chlorinated monoclinic HfO2(-111), with 9.2 Cl per nm², ligand transfer Cl* + H(Me2amd) → Me2amd* + HCl (Me2amd = N,N'-dimethylacetamidinate), which hands Me2amd to a top Hf atom (originally bonded to 4 O and 3 Cl), 1.31 nm² cell by r2SCAN+rVV10 (remark: includes the strain of a crowded layer; the saddle may be that of another motion) → ZPE correction to Ea (from the adsorbed state) -0.10 eV, zero-point energy correction to the transition-state energy, relative to the separated reactants -0.06 eV
iridium monosilicide (Pnma), rhenium diffusion via vacancies, Ir sublattice, paired with V_Ir, lattice parameters b < a < c by PBEsol on r2SCAN geometries (remark: not checked against measurements) → vacancy–solute binding energy, positive for attraction 0.10 eV
Ta(NtBu)(NEt2)3 adsorbed on bare In0.5Ga0.5As(110), coverage 0.51 per nm², intact by r2SCAN+rVV10 (remark: the alloy is an ordered stand-in) → shortest bond length between an N atom of the adsorbate and an Ga atom of the surface 2.10 Å, largest change in d(Ta–N) from the free to the adsorbed molecule 0.219 Å, largest change in d(C–N) from the free to the adsorbed molecule 0.033 Å
amorphous SiO2 with 4.1 OH per nm², band of the antisymmetric deformation of CH3 bonded to C (mixed with the scissor of CH2 bonded to C and N; 5 modes per cell) at the reacting site after the step O-H* + SiMe3(NEt2) → O-SiMe2(NEt2)* + CH4, 1.5 nm² cell by GGA-PBEsol (remark: not checked against measurements; one small patch, and a learned potential made the glass; the product may have lower forms) → integrated IR absorption intensity per cell, polarised along the surface normal 11 km/mol
gaseous Hf(MeCp)(NMe2)3, name: tris(dimethylamido)(methylcyclopentadienyl)hafnium by G0W0@ωB97X-D3(BJ)//ωB97X-D3(BJ) (remark: not checked against measurements) → ionization energy of occupied level 1, counted from the highest, degenerate levels grouped 7.4 eV, ionization energy of occupied level 2, counted from the highest, degenerate levels grouped 8.0 eV, ionization energy of occupied level 3, counted from the highest, degenerate levels grouped 8.7 eV, ionization energy of occupied level 4, counted from the highest, degenerate levels grouped 9.0 eV, ionization energy of occupied level 5, counted from the highest, degenerate levels grouped 10.8 eV, ionization energy of occupied level 6, counted from the highest, degenerate levels grouped 12.5 eV
Si(OH)F2-CH3 cluster (model of a low-k organosilicate) at the second transition state of its aqueous Si-C bond cleavage by H3PO4, 3 further explicit waters, etchant at 1 mol/L, associative path; at this point: Si-C breaks and 2 H transfers by B3LYP-D4/C-PCM → length of the Si–C bond to the leaving group 2.024 Å, magnitude of the imaginary frequency ν‡ 1224 1/cm
an N dangling bond (backed by two Si) near the interface of Si3N4 on the polar faces of Al0.25Ga0.75N, 4.6 Å into the amorphous Si3N4 from interface 2, the N face, (000-1), of Al0.25Ga0.75N against Si3N4 by HISS (remark: one site in one model; the defect moves or rebonds away from this site; the same calculation in HSE06 missed its lab check) → (+1/0) charge transition level above the VBM of Al0.25Ga0.75N 1.43 eV
the gas-phase protolysis Cu(iPr-amd) + (CH3)3CNH2 → Cu((CH3)3CNH) + HiPr-amd, HiPr-amd: N,N'-diisopropylacetamidine, iPr-amd: N,N'-diisopropylacetamidinate by ωB97X-D3(BJ) → ΔSr(T = 298 K, P = 1 bar) 18.2 J/(mol K), ΣZPE(products) − ΣZPE(reactants) 0.2 kJ/mol
rearranged form of amorphous Si3N4 with NH2 and NH, one impact of a neutral 25 eV Ne atom, incident along the normal, aimed at a point 0.1 Å from the highest Si atom, on a line that passes 0.60 Å from H 0.7 Å above the top and 0.66 Å from N at the top, slab at 0 K by RPBE molecular dynamics (remark: not checked against measurements; one trajectory, not a mean; a learned potential made the glass) → Ne projectile depth at deepest penetration (from the topmost host atom, positive downward) -0.01 Å, E_recoil,max (slab atoms) 10.29 eV
Ni2Si (Pnma), Y on Si's site, rich limits set by the pure elements or spontaneous vacancies, ignoring other compounds by optB86b-vdW on r2SCAN geometries (remark: not checked against measurements) → dissolution energy of Y from bulk Y (Ni-rich) 0.13 eV, dissolution energy of Y from bulk Y (Si-rich) 1.74 eV
tantalum trialuminide (I4/mmm), D0₂₂, shear on (001) in the [010] direction under P = 8 GPa, remaining stresses relaxed, stress and strain relative to the hydrostatic reference by r²SCAN → d(Ta–Al) of the most stretched bond at shear strain γ = 17.5% 3.158 Å, d(Ta–Al) of the most stretched bond at shear strain γ = 21% 3.244 Å
In-Ga-Zn oxide (amorphous, 5:1:6 metal atomic ratio), Zn atom (bonded to 4 O; 2.97 Å from the defect) at interstitial H (charge +1; as a hydroxyl; nearest metals In at 2.5 Å, In at 2.6 Å, In at 2.7 Å, Ga at 2.7 Å and Zn at 3.0 Å) by HSE06 on r2SCAN geometries (remark: such values missed their lab check; a learned potential made the glass) → ⁶⁷Zn C_Q 19.3 MHz
COOH adsorbed on Rh(211) precovered with 1.7 hfac per nm², 1.78 nm² cell, hfac: hexafluoroacetylacetonate by rev-vdW-DF2 (remark: this method missed its lab check on clean surfaces; the layer has a lower arrangement that the search missed; the search may have missed a lower arrangement of the layer) → formation energy taking H2O(g), CH4(g) and H2(g) as reference states 0.73 eV
amorphous indium-gallium oxide (2:1 In:Ga), O atom (bonded to 2 In and 1 Ga at 1.82 to 2.22 Å), defect-free, melt-quenched sample 4 by r²SCAN (remark: such values missed their lab check; a learned potential made the glass; the sign means little, as η is near 1) → ¹⁷O C_Q -6.05 MHz, electric field gradient asymmetry parameter 0.92
reaction Ti(CH3CH(CH3)O)2* → TiO(CH3CH(CH3)O)* + CH3CHCH3* on N/Ti-terminated TiN(100) by harmonic transition-state theory on optB88-vdW//rev-vdW-DF2 (remark: the same calculation in rev-vdW-DF2 missed its lab check on barriers; the barrier may be too low, as DFT didn't follow the whole path) → log10 k_fwd (s⁻¹) at 200 °C 1.0, log10 k_fwd (s⁻¹) at 300 °C 3.2, log10 k_fwd (s⁻¹) at 400 °C 4.7, log10 of the site-normalized backward rate constant in s⁻¹ at unit coverages, 300 °C -0.2
amorphous In-Ga oxide (In:Ga = 1:1), H atom (neighbours In at 1.85 Å (which has 4 O), Ga at 2.07 Å (4 O); nearest O at 2.63 and 2.65 Å) at an O vacancy holding one H (charge +1; as H on metal; the missing O was bonded to 2 In and 2 Ga; nearest metals Ga at 2.1 Å, In at 2.2 Å, Ga at 2.4 Å, In at 2.9 Å and In at 3.4 Å) by r²SCAN (remark: such values missed their lab check, which had only other elements; a learned potential made the glass; the structure isn't a minimum in HSE06) → ²H quadrupole coupling C_Q (eQV_zz/h) 0.044 MHz, electric field gradient asymmetry parameter 0.26
post-reaction complex for the gas-phase ligand metathesis GaF3 + SnCl4 → GaClF2 + SnCl3F, S = 0 by ωB97X-D3(BJ) → Sn–F separation for the bond created by the reaction 2.06 Å, Mayer bond order (MBO) of the Sn–F bond created during the reaction 0.45
one adsorbed P atom on an Os(0001) substrate by RPBE (remark: not checked against measurements) → energy change on adsorbing an isolated atom on the surface (negative if bound) -5.208 eV
theta-aluminum oxide, nitrogen–vacancy complex (N_{O}–V_{Al}), charge -3, spin 1/2, on the Al site with 4 O at a mean 1.77 Å and the O site with 3 Al at a mean 1.83 Å, about Cs symmetry, nucleus: Al with 6 O at 1.84 to 1.97 Å, part of the defect, 3.87 Å from the atom with the most spin by r2SCAN on HSE06 geometries (remark: the isotropic part lacks core polarization) → ²⁷Al isotropic hyperfine coupling constant -0.04 MHz, ²⁷Al anisotropic hyperfine constant b (A∥ = a + 2b) 0.40 MHz
RuSi (Pm-3m), Cd migration by the vacancy mechanism, on Ru's site, paired with a vacancy of Ru by RPBE on r2SCAN geometries (remark: not checked against measurements; activation energies built on it missed their lab check) → migration barrier in all three dimensions 3.28 eV, highest saddle-point energy for solute jumps, relative to the most stable solute–vacancy pair 3.29 eV
PF(ads) → F(ads) + P(ads) on NiSi(010) with Ni/Si termination (indexed for b < a < c) by harmonic transition-state theory on rev-vdW-DF2 (remark: this method missed its lab check on barriers) → log10 k_fwd (s⁻¹) at 200 °C 5.6, log10 k_fwd (s⁻¹) at 300 °C 6.9, log10 k_fwd (s⁻¹) at 400 °C 7.8, log10 of the site-normalized backward rate constant in s⁻¹ at unit coverages, 300 °C -4.9
amorphous gallium-zinc oxide (1:1 Ga:Zn), O atom (neighbours Ga at 1.86 Å (which has 4 O), Ga at 1.89 Å (4 O), Zn at 1.96 Å (4 O); 3.16 Å from the defect) at an O vacancy (charge +2; the missing O was bonded to 2 Ga and 1 Zn; nearest metals Zn at 2.7 Å, Ga at 2.7 Å, Ga at 3.1 Å, Zn at 3.7 Å and Ga at 3.8 Å) by r2SCAN with a full core hole (remark: such values missed their lab check; a learned potential made the glass) → O K-edge XANES onset shift (same atom, with defect minus without) -0.27 eV, centre-of-gravity shift of the O K-edge absorption spectrum with respect to the same atom in the defect-free cell -0.09 eV
bare Ni(111), ordered monolayer of the alkyne C14H26 (R-C≡CH → RCC* + ½ H2, R = dodecyl), 3.85 molecules per nm², 1 per cell by rev-vdW-DF2 (remark: this kind of calculation missed its lab check) → z_max(molecules) − z_max(uncoated surface), excluding H atoms 12.4 Å
β-ZrF4(100) slab, reaction Zr(CH3CN)2* + 4 F* → Zr vacancy + ZrF4(CH3CN)2(g) at a top Zr atom (originally bonded to 6 F), 1.54 nm² supercell by ωB97M-V//r2SCAN+rVV10 (remark: not checked against measurements) → energy required for desorption of the etch product 4.79 eV
Cl-decorated regular C-C bond near the interface of SiO2 on polar 4H-SiC faces, model 4, 1.1 Å into the 4H-SiC from its (0001) silicon-face interface with SiO2 (interface 1) by HISS (remark: one site in one model; a metastable level in HSE06; the passivant doesn't stay bonded at the defect; the defect moves or rebonds away from this site; its depth differs with its charge; the same calculation in HSE06 missed its lab check) → defect level (0/-1) above EV of 4H-SiC 1.78 eV
reactant complex of the gas-phase abstraction Rh(Me-amd)(CO)2 + CH3 → Rh(CH3NC(CH2)NCH3)(CO)2 + CH4, doublet; Me-amd: N,N'-dimethylacetamidinate by ωB97M-V//ωB97X-D3(BJ) (remark: not checked against measurements) → enthalpy change from the free reactants at 298 K -6.2 kJ/mol
wurtzite Al0.67Sc0.33N with Zn on 4.17% of the cation sites and Hf on 4.17% of the cation sites, stress-free, one quasi-random Al28Sc16Hf2Zn2N48 cell, lowest unconstrained path found for polarization reversal in 48 formula units by r2SCAN+rVV10 (remark: not checked against measurements) → polarisation switching barrier 54.7 meV per formula unit
Ga2O3 in the amorphous phase, Ga atom (bonded to 4 O; 3.39 Å from the defect) at interstitial H (charge +1; as a hydroxyl; nearest metals Ga at 2.4 Å, Ga at 2.7 Å, Ga at 3.1 Å, Ga at 3.3 Å and Ga at 3.3 Å) by HSE06 on r2SCAN geometries (remark: such values missed their lab check; a learned potential made the glass) → ⁷¹Ga quadrupole coupling C_Q (eQV_zz/h) 18.3 MHz
amorphous indium-zinc oxide (5:1 In:Zn), O atom (bonded to 2 In and 1 Zn; to 2 In and 2 Zn without the defect; 2.63 Å from the defect) at an O vacancy holding two H (charge +2; as one H on metal and a hydroxyl; the missing O was bonded to 3 In; nearest metals In at 2.0 Å, In at 2.3 Å, In at 2.7 Å, Zn at 2.8 Å and In at 3.5 Å) by HSE06 on r2SCAN geometries (remark: such values missed their lab check; a learned potential made the glass; the sign means little, as η is near 1) → ¹⁷O C_Q 1.97 MHz
germanium, bismuth–phosphorus complex (Bi_{Ge}–P_{Ge}), at the measured lattice, charge 0, atom: P with 3 Ge at 2.36 Å, part of the defect by r2SCAN ΔSCF (remark: such values missed their lab check, which had only other elements; one k-point can split like atoms by about 0.3 eV) → P 2p binding energy minus that of phosphorus substituting for germanium in charge state +1 -1.37 eV, initial-state P 2p binding-energy shift with respect to the P_Ge defect with charge +1 -1.29 eV, final-state component of the P 2p CLS (vs. P_Ge with q = +1) -0.08 eV
In-Ga-Zn oxide (amorphous, 1:3:2 metal atomic ratio), O atom (bonded to 2 Ga and 1 Zn; 3.08 Å from the defect) at interstitial H (charge +1; as a hydroxyl; nearest metals Zn at 2.4 Å, In at 2.5 Å, Zn at 2.6 Å, Ga at 2.8 Å and Zn at 3.5 Å) by HSE06 on r2SCAN geometries (remark: such values missed their lab check; a learned potential made the glass) → ¹⁷O C_Q -3.17 MHz
amorphous indium-zinc oxide (1:3 In:Zn), O atom (of a hydroxyl; neighbours Zn at 1.94 Å (which has 4 O), In at 2.07 Å (6 O); H at 1.001 Å; 1.0 Å from the defect) at interstitial H (charge +1; as a hydroxyl; nearest metals Zn at 2.4 Å, Zn at 2.5 Å, In at 2.6 Å, In at 2.9 Å and Zn at 2.9 Å) by r2SCAN ΔSCF (remark: a learned potential made the glass; includes a lasting rearrangement of the glass; without the cell's charged background, about 0.2 eV higher per unit of positive charge) → XPS chemical shift ΔEb of the O 1s level relative to its mean in the defect-free film 0.82 eV